Calculated properties

BP (P-6m2), neutral B-on-P antisite (site 2 of 2), 36-atom cell, P-rich; rev-vdW-DF2; E_f: 2.28 eV
CeTh2O6 (Immm), neutral V_Th, 36-atom supercell, elemental reference states; PET-OMat-S (machine-learned potential); E_f: 17.69 eV
PdIrGe (P4/nmm), neutral V_Ir, 24-atom supercell, elemental reference states; MACE-MPA-0 (machine-learned potential); E_f: 0.10 eV
zinc(II) oxide (I4/mmm), neutral V_Zn, (001) biaxial strain ε = -0.8%, 32-atom cell, Zn-rich limit; r²SCAN (remark: doubtful: it includes the strain energy of another functional's geometry); E_f: 4.32 eV
PdTeSe (P3m1), neutral V_Te, 27-atom supercell, elemental reference states; PET-OMat-S (machine-learned potential); E_f: 1.39 eV
cobalt blue (CoAl2O4), neutral V_O, 56-atom supercell, elemental reference states; GGA-PBE (remark: doubtful: it includes the strain energy of another functional's geometry); E_f: 5.65 eV
Ga2CS (R3m), neutral S-on-C antisite, 28-atom cell, from the pure elements; PBEsol+D3(BJ) (remark: doubtful: it includes the strain energy of another functional's geometry); E_f: -1.18 eV
hexagonal Laves phase MoBe2, neutral Mo_Be (site 1 of 2), 36-site supercell, μ_Be at the Be-rich limit; r²SCAN (remark: doubtful: it includes the strain energy of another functional's geometry); E_f: 3.82 eV
CaZn2Si2 (Imm2), neutral Si interstitial, 25-atom cell, from the pure elements; optB88-vdW (remark: doubtful: it includes the strain energy of another functional's geometry); E_f: 2.32 eV
PdPtTe2Se2 (P3m1), neutral V_Te (site 4 of 4), 36-atom supercell, elemental reference states; GGA-PBEsol; E_f: 1.24 eV
titanium mononitride, neutral V_N, 32-site supercell, μ_N at the N-rich limit; PET-MAD-S 1.6 (machine-learned potential); E_f: 2.61 eV
ordered Bi2Se1.5Te1.5 (Cm), neutral V_Te (site 1 of 3), 30-atom supercell, elemental reference states; optB88-vdW (remark: doubtful: it includes the strain energy of another functional's geometry); E_f: 1.40 eV